First-principles data

LDA+U run on MnSeF in P3m1, nanosheet, 4 layers finished: density of states N(E) averaged over approximately EF ± 0.2 eV = 0.395 states/eV per atom, spin polarisation of the electronic states near the Fermi level = 60.93 %, maximum site-projected spin moment = 4.303 μ_B
DFT-LDA run on Si8CGe7 in Pmm2, Ga atom occupying a Si lattice site (site 4 of 6), 1 in 16 (remark: doubtful: it includes the strain energy of another functional's geometry) finished: substitutional energy = 0.55 eV
r²SCAN run on Ag2MgSiS4(100) slab in I-42m, 13.7 Å film finished: CBM depth below vacuum = 4.84 eV
r²SCAN+SOC run on IrY3(100) slab in Pnma, 7.2 Å film finished: density of states N(E) averaged over approximately EF ± 0.2 eV = 1.239 states/eV per atom
r²SCAN+D3(BJ) run on WMoTe4 in Pmn21 finished: density ρ = 8.426 g/cc, nearest-neighbor distance averaged over all atoms = 2.737 Å, lattice parameter along the a axis = 3.497 Å, b = 6.290 Å, unit-cell parameter c = 14.16 Å, average distance between Mo and its 8 nearest neighbours = 2.785 Å
MS1 run on SnPb2STe2(11-20) slab in P3m1, 8.8 Å film finished: CBM depth below vacuum = 3.54 eV
PET-OMat-S (machine-learned potential) run on TaW3N4 in Pmm2, neutral N vacancy (site 3 of 4), 32-atom cell, from the pure elements finished: E_form = 1.56 eV
HSE run on Ni2Co2Ru(001) slab in C2/m, 10.6 Å film finished: WF = 3.96 eV
r²SCAN run on IrTi, (010) thin film, about 8 Å thick ({110} on the underlying tetragonal axes), with Co for the outermost Ir finished: computed bandgap = 0.00 eV
EV93 run on IrV2C(11-20) slab in R3m, 8.5 Å film finished: WF = 3.63 eV
r²SCAN run on B3 magnesium sulphide, neutral Li at an interstitial site, 54-atom cell, Mg-rich (remark: doubtful) finished: E_form = 0.93 eV
HSE run on Al3Ga8(100) slab in C2/m, 12.8 Å film (remark: doubtful) finished: density of states N(E) averaged over approximately EF ± 0.2 eV = 0.298 states/eV per atom
r²SCAN run on IrPt3Ge4 in Pm, neutral Pt vacancy (site 1 of 3), 32-atom cell finished: average outward displacement of the defect's nearest neighbors = -0.081 Å, maximum change in position of a host atom = 0.211 Å
HISS run on CaSc4Zn5 in P4/mmm, (101) surface, 13.2 Å film finished: computed bandgap = 0.00 eV
HSE run on MoW4Nb3(110) slab in P4mm, 6.7 Å film finished: density of states N(E) averaged over approximately EF ± 0.2 eV = 0.793 states/eV per atom
HISS run on CuP4(010) slab in P21/c, 7.3 Å film finished: WF = 5.54 eV
r²SCAN run on AlGaTi in I41/amd, Mn atom occupying a Ti lattice site, 1 in 8 finished: density of states N(E) averaged over approximately EF ± 0.4 eV = 0.401 states/eV per atom, spin polarisation of the electronic states near the Fermi level = 0.02 %, M_tot per cell = 3.358 μ_B, maximum site-projected spin moment = 3.550 μ_B
PET-MAD-S 1.6 (machine-learned potential) run on IrB (iridium monoboride) in Pnma finished: V/N = 11.5 Å³/atom
HSE run on Ru2YAsP in Fmm2 finished: computed bandgap = 0.00 eV
PBEsol+SOC run on double perovskite barium holmium niobate (remark: doubtful) finished: maximum site-projected spin moment = 3.718 μ_B, largest orbital moment magnitude on any atom = 3.065 μ_B
GGA-PBEsol run on InHf2 in P21/m (remark: doubtful: it relaxed to a cell whose proportions differ from the given one's by over 8%) finished: V/N = 21.1 Å³/atom
HSE run on Al2Ru3Ti in P4/mmm (remark: doubtful: it includes the strain energy of another functional's geometry) finished: formation energy from the elements = -0.93 eV/atom
r²SCAN run on NbLaBa2O6 in P21/c, neutral Nb on the La site, 40-atom cell (remark: doubtful: the moment doesn't fit the electron count, so bands are partly filled on this k-mesh) finished: M_tot per cell = 0.888 μ_B, maximum site-projected spin moment = 0.449 μ_B
r²SCAN+SOC run on Au2Y(001) slab in I4/mmm, 13.4 Å film (remark: doubtful: it includes the strain energy of another functional's geometry) finished: surface energy γ = 1.38 J/m^2